DFT results

4Hb-TaSe₂, (0001) plane strained biaxially by -1.2% / PBE+D3(BJ) / strain normal to the (0001) plane 0.495 %
TiPbO₃ (R3m, rhombohedral), at the lattice parameters of BaTiO₃ / PBE / calculated smallest direct gap 2.670 eV
ordered Sn₀.₅Ge₀.₅Se₀.₅Te₀.₅ (Pmm2, orthorhombic), (001) plane strained biaxially by -0.75% / PET-MAD-S 1.6 (machine-learned potential) / volume 28.6 Å³/atom
PbTlI₃ (Cmcm, orthorhombic) / PBE / longest distance from I to its first shell of neighbours 3.492 Å
ordered HgSe₀.₅Te₀.₅ (P-4m2, tetragonal), uniaxial strain ∥ [001]: -4.5% / LDA / volume 30.7 Å³/atom
InPbLi₂ (Fm-3m, cubic) / PBEsol / density of states within about 0.2 eV of the Fermi level 0.335 states/eV per atom / mean Fermi velocity 11.60 10⁵ m/s / Drude plasma energy (mean over directions) 7.901 eV / resistivity times mean free path, ρλ (mean over directions) 10.12 10⁻¹⁶ Ω m²
MoNbS₃Se, 2D sheet, uniaxially strained by -0.75% along a shortest lattice vector / PBE (remark: doubtful) / work function 5.97 eV
Ni4FePt3 (I4/mmm) / PBE / density of states at the Fermi level 1.144 states/eV per atom / largest spin moment on one atom 3.090 μB